DFT results

Q: What does SCAN give for trigonal Ga2NAs [P3m1] (under biaxial strain of -1% in the (10-10) plane)?
A: The density of states within about 0.2 eV of the Fermi energy is 0.128 states/eV per atom.

Q: What does vdW-DF-cx give for tetragonal Ni3Ag3Sn2 [P4mm] (applied [110]–[001] shear of +4.5%)?
A: The density of states within about 0.2 eV of the Fermi energy is 0.618 states/eV per atom, the energy difference ΔE with respect to the unstrained lattice is 5.272 meV per atom and the σ_shear is 2.291 GPa.

Q: What does PW91 give for Ba2HfReO6 [P4/mmm] (+3.38% shear strain between [110] and [001])?
A: The density of states within about 0.2 eV of the Fermi energy is 0.263 states/eV per atom, the energy difference ΔE with respect to the unstrained lattice is 4.245 meV per atom and the σ_shear is 2.883 GPa.

Task: estimate the DFT-r2SCAN result for trigonal HfZrVO6 [P3m1].
Answer: density of states within about 0.2 eV of the Fermi energy 0.282 states/eV per atom, spin polarization P close to the Fermi level 100 % and highest spin moment of any atom 1.118 μ_B

Q: What does r2SCAN+rVV10 give for hexagonal TaMoTe4 [P-6m2]?
A: The density of states within about 0.2 eV of the Fermi energy is 0.494 states/eV per atom.

Task: estimate the optB86b-vdW result for orthorhombic Si2C3 [Imma] (9 GPa) (remark: doubtful: the k-mesh, or the interpolation on it, may be too coarse).
Answer: density of states within about 0.2 eV of the Fermi energy 0.235 states/eV per atom

Task: estimate the DFT-PBE result for tetragonal TiTaCo6 [P4/mmm] (applied [110]–[001] shear of +3.38%).
Answer: density of states within about 0.2 eV of the Fermi energy 1.158 states/eV per atom, energy difference ΔE with respect to the unstrained lattice 7.022 meV per atom and σ_shear 5.607 GPa

Task: estimate the PBE+U result for a sheet of VO2.
Answer: density of states within about 0.2 eV of the Fermi energy 0.098 states/eV per atom, spin polarization P close to the Fermi level 100 % and highest spin moment of any atom 1.093 μ_B

Task: estimate the DFT-r2SCAN result for a 2D form of ordered PtSe0.5Te0.5.
Answer: density of states within about 0.2 eV of the Fermi energy 0.539 states/eV per atom

Q: What does DFT-PBE give for orthorhombic Hf2ZrTaSi4 [Pmmm] (12 GPa)?
A: The density of states within about 0.2 eV of the Fermi energy is 0.488 states/eV per atom.

Q: What does DFT-PBEsol give for anti-NiAs-type NbN?
A: The density of states within about 0.2 eV of the Fermi energy is 0.202 states/eV per atom, the average band velocity magnitude at E_F is 4.745 10⁵ m/s and the total energy with respect to the NaCl-type structure is -154.7 meV per atom.

Task: estimate the DFT-PBE result for orthorhombic ScTaB2 [Pmn21].
Answer: density of states within about 0.2 eV of the Fermi energy 0.510 states/eV per atom

Q: What does r2SCAN+rVV10 give for monoclinic Ni3In2Bi2 [C2/m]?
A: The density of states within about 0.2 eV of the Fermi energy is 0.475 states/eV per atom.

Q: What does PBE+rVV10L give for cubic ZrMoCo4 [F-43m]?
A: The density of states within about 0.2 eV of the Fermi energy is 1.663 states/eV per atom.

Q: What does DFT-PBE give for face-centered cubic Cu (+3% (110) biaxial strain, out-of-plane dimension fixed)?
A: The density of states within about 0.2 eV of the Fermi energy is 0.315 states/eV per atom, the average band velocity magnitude at E_F is 10.76 10⁵ m/s and the avg. in-plane stress (+ = tension) is 7.954 GPa.

Task: estimate the DFT-PBEsol result for tetragonal SrY2Si2 [P4mm] (at the lattice parameters of SrSc2Si2) (remark: doubtful).
Answer: density of states within about 0.2 eV of the Fermi energy 0.419 states/eV per atom

Task: estimate the DFT-PBE result for hexagonal Ti3Co3Ge2Si [P-6] (applied [11-20]–[1-100] shear of +3%).
Answer: density of states within about 0.2 eV of the Fermi energy 0.766 states/eV per atom

Q: What does optB88-vdW give for trigonal ZrTi2N3 [P-3m1]?
A: The density of states within about 0.2 eV of the Fermi energy is 0.385 states/eV per atom.

Task: estimate the DFT-PBEsol result for MnCo [Pm-3m] (-1.5% biaxial strain in the (111) plane).
Answer: density of states within about 0.2 eV of the Fermi energy 0.914 states/eV per atom, average band velocity magnitude at E_F 2.970 10⁵ m/s, spin polarization P close to the Fermi level 79.73 %, highest spin moment of any atom 2.697 μ_B, energy difference ΔE with respect to the unstrained lattice 7.367 meV per atom and avg. in-plane stress (+ = tension) -7.144 GPa

Q: What does DFT-PBEsol give for MoNi [P4/mmm] (-0.8% biaxial strain in the (001) plane)?
A: The density of states within about 0.2 eV of the Fermi energy is 1.051 states/eV per atom, the average band velocity magnitude at E_F is 4.024 10⁵ m/s, the energy difference ΔE with respect to the unstrained lattice is 1.773 meV per atom and the avg. in-plane stress (+ = tension) is -2.123 GPa.

Task: estimate the DFT (LDA) result for TiNiGeSi [Pm].
Answer: density of states within about 0.2 eV of the Fermi energy 0.603 states/eV per atom

Q: What does DFT-PBEsol give for cubic ZrNi4Zn [F-43m] (under biaxial strain of +1.6% in the (110) plane)?
A: The density of states within about 0.2 eV of the Fermi energy is 0.629 states/eV per atom, the energy difference ΔE with respect to the unstrained lattice is 6.011 meV per atom and the avg. in-plane stress (+ = tension) is 4.820 GPa.

Q: What does DFT-PBE give for GaAl2 [C2/c]?
A: The density of states within about 0.2 eV of the Fermi energy is 0.379 states/eV per atom.

Q: What does DFT-PBE give for HfZr2N3 [I4/mmm] (+2% biaxial strain in the (100) plane) (remark: doubtful: the k-mesh, or the interpolation on it, may be too coarse)?
A: The density of states within about 0.2 eV of the Fermi energy is 0.310 states/eV per atom.